Simulation summary

RuSi (Pm-3m), vacancy-assisted Ni migration, replacing silicon, with a silicon-site vacancy as its partner / optB86b-vdW on r2SCAN geometries (remark: not checked against measurements; may not be converged with the cell's size) / solute-vacancy binding energy (positive if they attract) -0.11 eV
HfC (Fm-3m), Pd migration by the vacancy mechanism, on C's site, paired with a vacancy of C / RPBE on r2SCAN geometries (remark: not checked against measurements) / solute-vacancy binding energy (positive if they attract) 0.16 eV